First-principles data

An Y-for-La substitution in hexagonal La2O3 [P-3m1] (charge -1, spin 1/2, about Cs symmetry, nucleus: La with 7 O at 2.35 to 2.83 Å, 3.83 Å from the atom with the most spin, mean of 2 alike) was studied in DD-PBE0 on HSE06 geometries (remark: hardly checked against measurements for such a metal; the defect's images may have set the spin's place; the orbital term is left out, and may be large; the isotropic part lacks core polarization), where its isotropic HFCC for lanthanum-139 equals -9.55 MHz and its anisotropic HF constant b of ¹³⁹La (defined by A∥ = a + 2b) equals 4.03 MHz.